Within r2SCAN+U, BiCrHfO6 (space group #102) is found to have a ratio of bulk modulus to shear modulus of 2.10, a longitudinal speed of sound of 6.25 km/s, a shear-wave speed cs of 3.37 km/s, a vm of 3.76 km/s, a Debye temperature TD of 488 K and an amorphous limit of the lattice thermal conductivity of 1.4 W m-1 K-1.

Within r2SCAN+rVV10, Ba7Ga4As9 (space group #59) is found to have a heat of formation of -1.12 eV per atom.

Within DFT (r2SCAN), AgNb3S6 (space group #193) is found to have an unscreened Drude ħω_p of 2.50 eV, a minimum Drude plasma frequency over polarization directions of 0.88 eV, a lowest plasmon energy of 0.94 eV, an above-plasmon transparency window width of 0.80 eV, a solar absorptance of an opaque sample of 68 % and a luminous transmittance of a 10 nm thick film of 52 %.

Within r2SCAN shifted to the HSE06 gap, PtSnO4 (space group #109) is found to have a static refractive index n(0) of 2.36, a high-frequency dielectric constant of 5.58, a real part of the complex refractive index at 589 nm of 2.48, an optical birefringence (λ → ∞) of 0.129, an optical birefringence at 589 nm of 0.124 and an energy at which direct absorption first reaches 1 per micrometre of 2.97 eV.

Y4SbS3 (space group #65) was studied in DFT (r2SCAN), where its calculated energy gap equals 0.00 eV.

Within DFT (r2SCAN), RbCoTaS3 (space group #11) is found to have a Co-projected spin moment magnitude from a calculation with spin-orbit coupling of 1.48 μB, a Ta-projected spin moment magnitude from a calculation with spin-orbit coupling of 0.20 μB and a total spin mag. moment incl. SO coupling of 1.18 μB per formula unit.

Within DFT (r2SCAN), LaMg2Ga (space group #63) is found to have an unscreened Drude ħω_p of 1.95 eV, a minimum Drude plasma frequency over polarization directions of 1.86 eV, a lowest plasmon energy of 11.79 eV, a −ε′/ε″ (633 nm) of 0.33, a solar absorptance of an opaque sample of 38 % and a luminous transmittance of a 10 nm thick film of 18 %.

La2Ir (space group #62) was studied in DFT (r2SCAN), where its number of electrons in occupied 5d states per La atom equals 2.0, its occupied La 5d band centre relative to EF equals -2.19 eV, its number of electrons in occupied 4f states per La atom equals 0.2, its occupied La 4f band centre relative to EF equals -2.43 eV, its number of electrons in occupied 5d states per Ir atom equals 8.0 and its occupied Ir 5d band centre relative to EF equals -2.89 eV.

Within r2SCAN+U, Ca2MnO3 (space group #164) is found to have a nearest-neighbour Mn–O distance of 2.28 Å and a nearest-neighbour Ca–O distance of 2.36 Å.

Within DFT (r2SCAN), VPd5Cu2 (space group I4/mmm) is found to have a net spin moment of 0.00 Bohr magnetons per atom.

Within DFT (r2SCAN), Ca4Zn2Ga (space group #166) is found to have a Re εr at 633 nm wavelength of -8.5 and an imaginary part of the relative permittivity at 633 nm of 7.5.

Rb2Tl3InBr6 (space group C2/m) was studied in r2SCAN+rVV10, where its mh* along c equals 0.44 mₑ, its hole effective mass along the b axis equals 0.45 mₑ and its hole effective mass perpendicular to the bc plane equals 41 mₑ.